Simulation summary

iridium oxide (P42/mnm), r2SCAN structure / LAK / ρ₀λ product along a (constant mean free path approximation) 10.6 ×10⁻¹⁶ Ω m² / product of bulk resistivity and electron mean free path for current along c, with constant mean free path 16.2 ×10⁻¹⁶ Ω m² / resistivity × mean free path (constant MFP, based on direction-averaged conductivity) 12.0 ×10⁻¹⁶ Ω m²
the reaction Ru(Cp)* + O* → Ru* + cyclo[CH(O)CHCHCHCH]* on Ru(10-11) / optB88-vdW//rev-vdW-DF2 (remark: the same calculation in rev-vdW-DF2 missed its lab check; the path may rise further; a lower path, on which other bonds change too, may exist; only an estimate, as no saddle converged) / E_act vs. separately adsorbed reactants 2.60 eV